Computed values

We ran a mean-field microkinetic model on RPBE//rev-vdW-DF2 (worse than guessing on published processes) on thermal ALD of Mo on Mo(110) from Mo((CH3)3CN)2(N(CH3)2)2, then AlH3(N(CH3)3) (doses: 10 Pa for 2 s then 100 Pa for 10 s, with 5 s purges) (remark: this model missed its lab check; the model has no sink for the precursor's carbon, so any that stays limits growth; the cycles deposit an excess of the co-reactant's metal, with solid AlN favoured; the co-reactant alone keeps depositing its own metal) and found that its net growth per cycle of molybdenum at a deposition temperature of 100 °C is 0.00 atoms/nm², its net growth per cycle of molybdenum at a deposition temperature of 200 °C is 0.00 atoms/nm², its net growth per cycle of molybdenum at a deposition temperature of 300 °C is 0.00 atoms/nm² and its net growth per cycle of molybdenum at a deposition temperature of 400 °C is 0.00 atoms/nm².